crystal	space group	method	result
monoclinic Bi2AuPdBa	P21/m	r2SCAN+rVV10	modulus of the palladium nuclear quadrupole coupling e²Qq/h 18.1 MHz; Pd NQR frequency ν_NQR (highest line) 5.30 MHz
monoclinic Na2C6O6S2Cl4·2H2O	P21/c	r2SCAN+rVV10	modulus of the sulfur nuclear quadrupole coupling e²Qq/h 3.08 MHz; S NQR frequency ν_NQR (highest line) 1.62 MHz